WC run on B2 RhIn, (001) plane strained biaxially by -2% finished: density of states within about 0.2 eV of the Fermi level = 0.364 states/eV per atom, mean Fermi velocity = 6.128 10⁵ m/s
DFT (PBEsol) run on Mg3GaN [No. 221] finished: bulk modulus = 78 GPa